First-principles data

N_O in a-InGaZnO4, oxygen site, original nearest neighbors: Ga 1.82 Å, Zn 2.01 Å, In 2.11 Å by DD-PBE0 (remark: a learned potential made the glass; not checked against measurements, and a related check on crystals missed; a single hole may be bound too weakly; one site in one model) → (1+/0) thermodynamic transition level below the conduction band edge 1.09 eV, (0/1-) thermodynamic transition level below the conduction band edge 1.63 eV, (1+/0) thermodynamic transition level above the valence band edge 2.21 eV, (0/1-) thermodynamic transition level above the valence band edge 1.66 eV